Within one-shot HSE06 on r²SCAN+rVV10 orbitals and geometries, an unsupported 8-cation-layer ZrO$_2$ (112) slab cleaved from the tetragonal P42/nmc phase (O exchanged for NH on both surfaces at 1 per 37 Å² each, indexed to lattice parameters 3.6, 3.6 and 5.2 Å) (remark: not checked against measurements; the bare film is only metastable; sensitive to the arrangement of H) is found to have a change in ionisation energy from the bare film (from the bulk band edge, mean of both faces) of -0.56 eV. Within HISS, a germanium-on-silicon substitution neighboring a magnesium-on-silicon substitution in 4H-SiC (hk configuration on Si sites, total magnetic moment 1 μ_B for q = -1 and 0 μ_B for q = -2) (remark: the pair isn't bound at some charges; such values missed their lab check) is found to have a vertical emission energy if radiative (electron capture at charge -1) of 1.70 eV, a vertical photoionization energy (electron release from charge -2) of 2.63 eV, a vertical emission energy if radiative (hole capture at charge -2) of 1.05 eV and a vertical photoionization energy (hole release from charge -1) of 1.98 eV. Ar bound to a monovacancy in Pt in Fm$\bar{3}$m, #225 was studied in DFT (r2SCAN) (remark: not checked against measurements; run without spin, though r2SCAN would give the crystal moments; the small cell strains the interstitial, raising its energy), where its log10 of the vacancies per host atom needed to trap half of the Ar (100 °C) equals -71.2, its log10 of the vacancies per host atom needed to trap half of the Ar (400 °C) equals -39.1 and its log10 of the vacancies per host atom needed to trap half of the Ar (800 °C) equals -24.2. The recoil ejection of HfCl from the surface of non-crystalline HfO$_2$ bearing 6.7 OH nm⁻², then with Cl in place of OH at 1.7 nm⁻² (outward-normal kick to the whole HfCl group incl. shared ligands, 6 Hf-O and 1 Cl-Hf bonds to the surface, Hf 3.57 Å below the highest atom, 1.19 nm² cell, 0 K) was studied in r²SCAN+rVV10 on r²SCAN geometries (remark: not checked against measurements; a learned potential made the glass), where its frozen-atom removal energy (to take neutral HfCl far away with every atom frozen) equals 22.45 eV. Within RPBE//rev-vdW-DF2, the reaction Ir(cyclo[CCH2CH2CHCHCH2CH2CH])* → Ir* + cyclo[CCH2CH2CHCHCH2CH2CH]* on Ir(211) precovered with 3.7 O per nm² (1.09 nm² cell) (remark: this method puts whole depositions too far uphill) is found to have a reaction energy (each species adsorbed separately) of 1.36 eV. Within RPBE, Sb diffusion along the coincidence interface of Rh(111) with Ti-terminated TiN(111) (matched at 16:13 surface cells, rotated by 13.9°, TiN strained by -0.4% and -0.4%) (remark: the same calculation in r2SCAN missed its lab check; an idealized interface) is found to have an activation energy including any defect formation (along [-101]) of 2.84 eV, an activation energy including any defect formation (along [1-21]) of 2.84 eV, an activation energy in the easiest direction minus the bulk's of -0.27 eV and an activation energy in the easiest direction minus the bulk's, plus the segregation energy of -0.51 eV. Within ωB97X-D3(BJ), the gas-phase oxidative addition MoBr4 + CH3CH2I → Mo(C2H5)Br4I is found to have a C-I distance (broken bond, in the product) of 2.90 Å, a C-I Mayer bond order (broken bond, in the product) of 0.06, a Mo-C distance (new bond in the product) of 2.21 Å, a Mo-C Mayer bond order (new bond in the product) of 0.90, a Mo-I distance (new bond in the product) of 2.70 Å and a Mo-I Mayer bond order (new bond in the product) of 1.19. a single chromium adatom on the fluorine-terminated (111) surface of silicon (one fluorine atom per top-layer atom) was studied in transition-state theory on rev-vdW-DF2 with r²SCAN+rVV10's prefactor (remark: the same calculation in r2SCAN+rVV10 missed its lab check on barriers; an idealized termination; only a scale, as the barrier is under 3 kT), where its rate per path of hopping in the easiest direction (400 °C) equals 3e+11 s⁻¹.